Computed values

| Compound | Case | Functional | Remark | Trap energy ET − EV for the +6/+4 transition, with respect to the a-In2O3 valence band [eV] |
|---|---|---|---|---|
| C on O's site near the interface of amorphous HfO2 on amorphous In2O3 | 2.3 Å into the amorphous In2O3 from interface 1 | TASK | one site in one model; one charge is only metastable; includes a wider rearrangement of the stack; an unsure charge correction; the same calculation in HSE06 missed its lab check | 2.83 |